Simulation summary

formula & symmetry & case & functional & ε(0/+1) − E$_{v}$ [eV] & E$_{c}$ − ε(0/+1) [eV] \\
\hline
GaInO$_{4}$Zn & P2/m & Si$_\text{Ga}$-N$_\text{O}$ complex, with its cations ordered, on the O site with 2 Ga + 2 Zn neighbours at a mean 2.03 Å, net spin 1 μB at charge +1 and 0 μB at charge 0 & DD-r2SCAN & 2.21 & 1.87 \\